{"compound": "Mn2PtNi9", "space_group": "P-3m1", "method": "PBEsol", "DOS near EF (about ±0.4 eV) [states/eV per atom]": 1.302, "spin polarization near the Fermi level [%]": -14.57, "maximum site-projected spin moment [Bohr magnetons]": 3.213}
{"compound": "VMoSi4C6", "space_group": "P3m1", "method": "PBEsol", "DOS near EF (about ±0.4 eV) [states/eV per atom]": 0.352, "Hill shear modulus [GPa]": 121.4, "aggregate Young's modulus Y (VRH) [GPa]": 307.7, "elastic stiffness constant C11 [GPa]": 425.4, "elastic stiffness constant C12 [GPa]": 134.3, "elastic stiffness constant C13 [GPa]": 102.1}
{"compound": "Ta3WO6", "space_group": "R3", "method": "r2SCAN+D3(BJ)-ATM", "DOS near EF (about ±0.4 eV) [states/eV per atom]": 0.520}
{"compound": "HfMoGe", "space_group": "Pnma", "system": "+4.5% biaxial strain in the (100) plane", "method": "AM05", "DOS near EF (about ±0.4 eV) [states/eV per atom]": 0.531}
{"compound": "LiMgZn3Al", "space_group": "R3m", "method": "HSE06", "remark": "doubtful", "DOS near EF (about ±0.4 eV) [states/eV per atom]": 0.217}
{"compound": "Ta10NiIr", "space_group": "P-1", "method": "HSE06", "DOS near EF (about ±0.4 eV) [states/eV per atom]": 0.585}
{"compound": "Ag3SbO4", "space_group": "P-43n", "system": "-2% uniaxial strain along [110]", "method": "PBEsol", "DOS near EF (about ±0.4 eV) [states/eV per atom]": 0.397, "elastic strain energy [meV/atom]": 0.445, "longitudinal stress in uniaxial tension (+) or compression (−) [GPa]": -0.529}
{"compound": "RbKN2F", "space_group": "C2/m", "method": "r2SCAN", "DOS near EF (about ±0.4 eV) [states/eV per atom]": 0.396, "highest Γ-point phonon frequency of the simulation cell [cm^-1]": 1940, "ΔE_mix vs. C2/m K2N2F and C2/m Rb2N2F [meV/atom]": 5.851}
{"compound": "Y6Co4NiPd", "space_group": "I4/mmm", "system": "-2.4% uniaxial strain along [100]", "method": "r2SCAN", "DOS near EF (about ±0.4 eV) [states/eV per atom]": 0.450, "spin polarization near the Fermi level [%]": 21.20, "maximum site-projected spin moment [Bohr magnetons]": 1.354, "elastic strain energy [meV/atom]": 4.350, "longitudinal stress in uniaxial tension (+) or compression (−) [GPa]": -2.946}
{"compound": "BaMg2AuAg", "space_group": "Fmm2", "method": "SCAN+rVV10", "DOS near EF (about ±0.4 eV) [states/eV per atom]": 0.490}
{"compound": "Ca2NiRh", "space_group": "Immm", "method": "r2SCAN+rVV10", "DOS near EF (about ±0.4 eV) [states/eV per atom]": 0.489}
{"compound": "Ta2GeP", "space_group": "Pc", "method": "r2SCAN+SOC", "DOS near EF (about ±0.4 eV) [states/eV per atom]": 0.522}
{"compound": "Ge3InGaTe6", "space_group": "R3m", "system": "on the lattice of Ge3BiGaTe6", "method": "r2SCAN+rVV10", "DOS near EF (about ±0.4 eV) [states/eV per atom]": 0.263}
{"compound": "FeIr2Rh2", "space_group": "Cm", "method": "HSE06", "remark": "not the ground state", "DOS near EF (about ±0.4 eV) [states/eV per atom]": 0.560, "spin polarization near the Fermi level [%]": 4.30, "maximum site-projected spin moment [Bohr magnetons]": 3.678, "ΔE_mix vs. I4/m FeIr4 and I4/m FeRh4 [meV/atom]": -7.894}
{"compound": "Rh3Pt3Au2Zn4", "space_group": "I4/mmm", "method": "r2SCAN", "DOS near EF (about ±0.4 eV) [states/eV per atom]": 0.635, "highest Γ-point phonon frequency of the simulation cell [cm^-1]": 240.7, "ΔE_mix vs. P4/mmm Pt3AuZn2 and P4/mmm Rh3AuZn2 [meV/atom]": -14.37}
{"compound": "TiRhSi", "space_group": "Pnma", "method": "mBEEF", "DOS near EF (about ±0.4 eV) [states/eV per atom]": 0.684}